PET-OMat-S (machine-learned potential) predicts that Ni5CuIn2 in #166 has a volume of 13.2 Å³/atom.
HSE06 predicts that Hg2ZnSe3 in #164 has a density of states within about 0.2 eV of the Fermi level of 0.357 states/eV per atom.